InGa₃Al₂P₆ (Cm) by WC (remark: doubtful: it includes the strain energy of another functional's geometry) -> energy of formation -0.41 eV per atom
PbGeCSe (P3m1) by PBE (remark: doubtful: it includes the strain energy of another functional's geometry) -> energy of formation 0.38 eV per atom
V2WTa2C5 (R-3m) by PBEsol -> energy of formation -0.41 eV per atom
Ga3PAsSb (P3m1) by PBE -> energy of formation -0.26 eV per atom
Ti2Ni2GaP (R3m) by PET-OMat-S+D3(BJ) (machine-learned potential) -> energy of formation -0.72 eV per atom
ScInBi₂O₆ (R3) by BLYP (remark: doubtful: it includes the strain energy of another functional's geometry) -> energy of formation -1.88 eV per atom
W₂TaSi₃ (Cm) by r²SCAN -> energy of formation -0.23 eV per atom
MgBi2O5 (Cmcm) by PBE (remark: doubtful: it includes the strain energy of another functional's geometry) -> energy of formation -1.34 eV per atom